First-principles data

According to transition-state theory on HSE06-D3(BJ)//r2SCAN+rVV10, bis(ethylcyclopentadienyl)ruthenium adsorbed on Si0.5Ge0.5(100)-(2×1), with one H on each dimer atom (1.22 nm² cell) (remark: not checked against measurements; one random arrangement of the alloy) has an Arrhenius activation energy for molecular desorption (250 °C) of 0.71 eV, a log10 of the first-order rate constant for molecular desorption in s⁻¹ at 150 °C of 8.7, a log10 of the first-order rate constant for molecular desorption in s⁻¹ at 250 °C of 10.4, a log10 of the first-order rate constant for molecular desorption in s⁻¹ at 350 °C of 11.4 and a log10 of the first-order rate constant for molecular desorption in s⁻¹ at 450 °C of 12.2.